Cs2F6P (Fm-3m) by GGA-PBEsol => Hill-averaged shear modulus GH 6.07 GPa, E_VRH 16.29 GPa, elastic stiffness coefficient c11 25.11 GPa, elastic stiffness coefficient c12 13.31 GPa, elastic stiffness coefficient c44 6.18 GPa, Poisson's ratio (Voigt–Reuss–Hill average) 0.343
Cu2Pd3 (R-3m) by EAM (force field) => Hill-averaged shear modulus GH 42.11 GPa, E_VRH 116.5 GPa, elastic stiffness coefficient c11 241.6 GPa, elastic stiffness coefficient c12 137.9 GPa, elastic stiffness coefficient c13 122.0 GPa, elastic stiffness coefficient c33 252.5 GPa
ordered YSc0.5In0.5N2 (C2) by PET-OMat-S (machine-learned potential) => Hill-averaged shear modulus GH 103.7 GPa, E_VRH 256.1 GPa, ω_max(Γ) of the simulation cell 571.0 1/cm, E − E(Pmmm ordering) -13.47 meV per atom, Poisson's ratio (Voigt–Reuss–Hill average) 0.235, polycrystalline P-wave velocity 7.046 km s⁻¹
Ni2GeO4 (Fd-3m) by HSE => Hill-averaged shear modulus GH 92.52 GPa, E_VRH 241.6 GPa, elastic stiffness coefficient c11 317.4 GPa, elastic stiffness coefficient c12 151.6 GPa, elastic stiffness coefficient c44 99.55 GPa, maximum site-projected spin moment 1.740 Bohr magnetons; vs experiment: ordered moment = 2.2 μB (spinel, for Ni, neutron diffraction)